orthorhombic AgCNS, -2% biaxial strain in the (001) plane by r²SCAN -> static dielectric constant 7.6
CsC2O2 (C2/m), +2.4% uniaxial strain along [010], other dimensions held by r²SCAN -> static dielectric constant 6.2